First-principles data

CsLiZnO2 [#119] by HSE06 -> calculated direct band gap 4.20 eV
Pb2EuSbO6 [#148] by r2SCAN -> atomic volume 15 A^3/atom
Th2OsN4 [#139] by PBEsol -> atomic volume 14 A^3/atom
LuAcS3 [Pnma] by r2SCAN+rVV10 (remark: the crystal is unstable) -> decomposition energy for release of solid S 3.41 eV per S atom
HfHgZn [#194] by r2SCAN -> ρ 13.32 g/cc, signed distance to the hull of all other phases (positive above) 54 meV/atom, cohesive energy (E_coh) 2.92 eV per atom, DOS at E_F 0.68 per eV per atom
CsLiMn2As2 [#129] by r2SCAN+rVV10 -> ρ 4.81 g/cc, cohesive energy (E_coh) 3.25 eV per atom
CaMnSb2 [Pnma] by r2SCAN -> total magnetic moment per atom 0.0 Bohr magnetons per atom
HgZnTe2 [#122] by HSE06 -> calculated band gap E_g 1.1 eV
K2UTe3 [#12] by r2SCAN+rVV10 -> formation enthalpy -1.2 eV per atom
LiCuF4 [#109] by r2SCAN -> total magnetic moment per atom 0.0 Bohr magnetons per atom
U2O2Cl5 [#63] by r2SCAN -> formation enthalpy -2.6 eV per atom [observed: U2O2Cl5 (phase not stated): formation enthalpy = -2197.4 kJ/mol (single crystal, 298 K)]
MnFeCoSi6 [#25] by r2SCAN -> formation enthalpy -0.2 eV per atom
RbLiGe2S5 [#17] by r2SCAN+rVV10 -> ρ 3.18 g/cc, signed distance to the hull of all other phases (positive above) 44 meV/atom, cohesive energy (E_coh) 3.71 eV per atom
Y3Mn3Ga2Si [#189] by r2SCAN -> formation enthalpy -0.5 eV per atom
Li14Si3O13 [#2] by r2SCAN -> formation enthalpy -2.5 eV per atom
TiNbCl6 [Fdd2] by PBE -> formation enthalpy -1.4 eV per atom
LuFeNi4 [F-43m] by r2SCAN -> atomic volume 13 A^3/atom
LiPdS [#129] by r2SCAN -> ρ 5.16 g/cc, cohesive energy (E_coh) 3.51 eV per atom, DOS at E_F 0.554 per eV per atom
BaTi(BO3)2 [R-3c] by r2SCAN+rVV10 -> calculated direct band gap 2.89 eV
Be4Si2O7(OH)2 [#44] by r2SCAN+rVV10 -> total magnetic moment per atom 0.0 Bohr magnetons per atom
NaCaBi [#216] by r2SCAN -> total magnetic moment per atom 0.0 Bohr magnetons per atom
Gd3MgH8 [#221] by r2SCAN (remark: the crystal is unstable) -> energy required to liberate one H2 molecule 0.46 eV per molecule
Ba3Y4O9 [#155] by r2SCAN -> formation enthalpy -3.5 eV per atom
TaV2CAs [Cmcm] by r2SCAN -> formation enthalpy -0.5 eV per atom
Ba3Mn2Fe2O8 [P1] by r2SCAN -> total magnetic moment per atom 0.0 Bohr magnetons per atom
MgIrO3 [#148] by r2SCAN -> formation enthalpy -1.6 eV per atom
Fe6NiAs [#139] by r2SCAN -> ρ 8.04 g/cc, cohesive energy (E_coh) 4.45 eV per atom, DOS at E_F 0.576 per eV per atom
LiFe2F6 [#149] by r2SCAN+U -> ρ 3.74 g/cc, signed distance to the hull of all other phases (positive above) 63 meV/atom
La2IrSi3 [#69] by PBE -> total magnetic moment per atom 0.0 Bohr magnetons per atom
CaAl2Se4 [#227] by r2SCAN -> calculated direct band gap 2.40 eV
RbAlSb2 [#8] by HSE06 -> calculated direct band gap 1.83 eV
Li2CaMgBi2 [#115] by r2SCAN -> atomic volume 29 A^3/atom